Computed values

Calculations on the reaction O-H* + Hf(OtBu)4 → O-Hf(OtBu)3* + tBuOH (Hf(OtBu)4 = tetrakis(tert-butoxo)hafnium) at a full inhibitor layer of bis(dimethylamino)dimethylsilane (bound by SiMe2(NMe2)2 + H* → SiC4H12N* + C2H7N; 2.1 per nm²), less one molecule per cell, on amorphous SiO$_{2}$ surface bearing 4.1 OH groups per nm² (at a gas pressure of 10 Pa, in a 1.45 nm² simulation cell) with transition-state theory on ωB97M-V//r2SCAN+rVV10 (remark: not checked against measurements; crowded by its periodic images; one patch of a glass that a learned potential made; the reference layer relaxed to a lower form; the slab has a lower form; with estimated vibrations) yield a log10 of the net rate per site in s⁻¹ at 150 °C, for this reaction in the absence of competing ones of 3.0, a log10 of the net rate per site in s⁻¹ at 250 °C, for this reaction in the absence of competing ones of 1.4 and a log10 of the net rate per site in s⁻¹ at 350 °C, for this reaction in the absence of competing ones of 0.3.

With transition-state theory on r2SCAN+rVV10, we obtain for the reaction HfCl4 → HfCl4* (between the inhibitors) at a full inhibitor layer of pivalic acid (bound by tBuCOOH → C5H9O2* + ½ H2; 3.8 per nm²), less one molecule per cell, on bare Ru(0001) (1.57 nm² cell, gas at 10 Pa) (remark: not checked against measurements; from a constrained structure, not a true saddle; other bonds change too; the inhibitors move aside, over an unknown barrier; the top may be a constrained point on the way into the layer; with estimated vibrations) a log10 of the net rate per site in s⁻¹ at 150 °C, for this reaction in the absence of competing ones of -0.5, a log10 of the net rate per site in s⁻¹ at 250 °C, for this reaction in the absence of competing ones of -0.3 and a log10 of the net rate per site in s⁻¹ at 350 °C, for this reaction in the absence of competing ones of -0.2.